{"compound": "InGaCdO4", "space_group": "Imma", "method": "DFT-r2SCAN", "lowest q = 0 optical phonon frequency ν_opt (minus sign if imaginary) [cm-1]": 99.18, "directionally averaged lattice thermal conductivity κL at 300 K [W/m-K]": 11.69, "isotropic average of the lattice thermal conductivity tensor at 300 K in the absence of isotopic disorder [W/m-K]": 11.80}
{"compound": "Cd4ZnS4Se", "space_group": "R3m", "system": "biaxially strained by +3.6% in the (0001) plane", "method": "DFT-r2SCAN", "lattice strain Δd/d0 of the (0001) planes [%]": -2.942}
{"compound": "BaLaNi2Bi2", "space_group": "P-3m1", "method": "DFT (LDA)", "density of states N(E) averaged over approximately EF ± 0.2 eV [states/eV per atom]": 0.775}
{"compound": "B2Al4Sb5As", "space_group": "P3m1", "method": "optB86b-vdW", "ΔHf [eV per atom]": 0.1}
{"compound": "Zr3In3Al2", "space_group": "P-62m", "method": "SevenNet-l3i5 (machine-learned potential)", "remark": "doubtful: it relaxed to a cell whose proportions differ from the given one's by over 8%", "c44 [GPa]": 48.50, "VRH Poisson's ratio": 0.339, "longitudinal sound velocity vl (polycrystalline) [km s⁻¹]": 4.499, "transverse wave speed cT in a polycrystalline solid [km s⁻¹]": 2.219, "θD from elastic constants [K]": 268.5}
{"compound": "AlSiP", "space_group": "P3m1", "system": "biaxially strained by -1.5% in the (0001) plane", "method": "QSGW", "theoretical band-gap energy [eV]": 1.7}
{"compound": "Pt2AuCu", "space_group": "P4/mmm", "method": "r²SCAN+D3(BJ)", "density of states N(E) averaged over approximately EF ± 0.2 eV [states/eV per atom]": 0.815, "⟨vF⟩ [10⁵ m/s]": 4.610}
{"compound": "Sr5CaAg4Zn2", "space_group": "C2/m", "method": "HSE03", "mean atomic volume [Å3/atom]": 30}
{"compound": "CsKAgSb", "space_group": "P21/m", "system": "-2.4% biaxial strain in the (001) plane", "method": "DFT-r2SCAN", "mean atomic volume [Å3/atom]": 37}
{"compound": "magnesium indium selenide", "space_group": "I-42m", "system": "biaxially strained by +0.8% in the (110) plane", "method": "HISS", "theoretical band-gap energy [eV]": 2.4}
{"compound": "K2SrCdBiSb", "space_group": "I212121", "method": "DFT-PBEsol", "mean atomic volume [Å3/atom]": 37}
{"compound": "LaPd3Au2", "space_group": "P6/mmm", "system": "lattice fixed to that of SrPd3Au2", "method": "WC", "theoretical band-gap energy [eV]": 0.0}
{"compound": "CaCrMnP2", "space_group": "I-4m2", "system": "+3% biaxial strain in (100), no Poisson relaxation", "method": "PET-OMat-S (machine-learned potential)", "E(ε) − E(0) [meV atom⁻¹]": 10.10, "average in-plane stress (tensile positive) [GPa]": 3.168}
{"compound": "MoIr2Cu", "space_group": "P4/mmm", "method": "rev-vdW-DF2", "ΔHf [eV per atom]": -0.1}
{"compound": "IrNi", "space_group": "P4/mmm", "method": "RPA@r²SCAN", "ΔHf [eV per atom]": 0.0}
{"compound": "MgAl2O4 spinel", "space_group": "Fd-3m", "system": "+2.4% uniaxial strain along [111], other dimensions held", "method": "r²SCAN+D3(BJ)", "lowest q = 0 optical phonon frequency ν_opt (minus sign if imaginary) [cm-1]": 257.3, "direction-averaged optical dielectric constant": 2.914, "polarization-averaged long-wavelength refractive index": 1.707, "birefringence (ne − no)": 0.012, "lab value": "MgAl2O4 (spinel, Fd-3m): refractive index 1.727 (at 589 nm, depends strongly on impurities); unstrained MgAl2O4 (Fd-3m): electronic permittivity 3 (square of refractive index)"}
{"compound": "Ti3TaNi2", "space_group": "Fmm2", "method": "SevenNet-0 (machine-learned potential)", "arithmetic mean of the Voigt and Reuss shear moduli [GPa]": 33.66, "Hill Young's modulus EH [GPa]": 94.14, "VRH Poisson's ratio": 0.398, "longitudinal sound velocity vl (polycrystalline) [km s⁻¹]": 4.944, "transverse wave speed cT in a polycrystalline solid [km s⁻¹]": 2.033, "θD from elastic constants [K]": 277.6}
{"compound": "SrRhSn", "space_group": "P4/nmm", "system": "+2% [110] uniaxial strain", "method": "MACE-MPA-0 (machine-learned potential)", "mean atomic volume [Å3/atom]": 28}
{"compound": "Al3TiRh4", "space_group": "P4/mmm", "method": "PET-OMat-S (machine-learned potential)", "lowest q = 0 optical phonon frequency ν_opt (minus sign if imaginary) [cm-1]": 115.1}
{"compound": "Ba2Sn3O8", "space_group": "C2/m", "system": "biaxially strained by +1.5% in the (001) plane", "method": "DFT-r2SCAN", "lowest q = 0 optical phonon frequency ν_opt (minus sign if imaginary) [cm-1]": 95.43}
{"compound": "Au5Si", "space_group": "P-62m", "method": "DFT-PBEsol", "product of resistivity and electron mean free path along the c direction [10⁻¹⁶ Ω m²]": 10.53}
{"compound": "AuAg2Sn2Sb", "space_group": "R-3m", "method": "PET-OMAD-S (machine-learned potential)", "ΔHf [eV per atom]": 0.2}
{"compound": "Al4NAs2Bi", "space_group": "I-4", "method": "HISS+SOC", "theoretical band-gap energy [eV]": 0.4}
{"compound": "TiW2N3", "space_group": "Cm", "method": "DFT-r2SCAN", "intrinsic resistivity at 300 K [μΩ cm]": 26}